Calculated properties

Ca3Ag2Sn2P4 (#164) / r2SCAN+rVV10 / D(E_F) with spin-orbit interaction 0.10 per eV per atom
Ag2CuSnS4 (#82) / r2SCAN meta-GGA / D(E_F) with spin-orbit interaction 0.65 per eV per atom
Li2CePaSe4 (#10) / r2SCAN meta-GGA / D(E_F) with spin-orbit interaction 0.44 per eV per atom
Bi2O2(BO3) (#36) / r2SCAN meta-GGA / D(E_F) with spin-orbit interaction 0.27 per eV per atom
ZrTi6Bi6 (#191) / r2SCAN meta-GGA / D(E_F) with spin-orbit interaction 0.41 per eV per atom
LiRa2RuO6 (Fm-3m) / r2SCAN meta-GGA / D(E_F) with spin-orbit interaction 0.32 per eV per atom
Hg2TeS (#160) / r2SCAN+rVV10 / D(E_F) with spin-orbit interaction 0.04 per eV per atom
LaIrPdAs2 (#129) / r2SCAN meta-GGA / D(E_F) with spin-orbit interaction 0.39 per eV per atom
TaNbV2Ni2 (#38) / r2SCAN meta-GGA / D(E_F) with spin-orbit interaction 0.87 per eV per atom / atomisation energy per atom including spin-orbit effects 5.57 eV/atom
Ca3Au2In9 (#71) / r2SCAN meta-GGA / D(E_F) with spin-orbit interaction 0.28 per eV per atom
Ru5PtGa6 (#71) / r2SCAN meta-GGA / D(E_F) with spin-orbit interaction 0.50 per eV per atom
Ag2Au3Zn7 (#10) / r2SCAN meta-GGA / D(E_F) with spin-orbit interaction 0.22 per eV per atom
CrAm3N5 (#140) / r2SCAN meta-GGA / D(E_F) with spin-orbit interaction 0.52 per eV per atom
Pd4Bi3 (#139) / r2SCAN meta-GGA / D(E_F) with spin-orbit interaction 0.33 per eV per atom
Mg5Ag4Bi (#123) / r2SCAN meta-GGA / D(E_F) with spin-orbit interaction 0.28 per eV per atom
Hf2N (P42/mnm) / r2SCAN meta-GGA / D(E_F) with spin-orbit interaction 0.41 per eV per atom / atomisation energy per atom including spin-orbit effects 6.96 eV/atom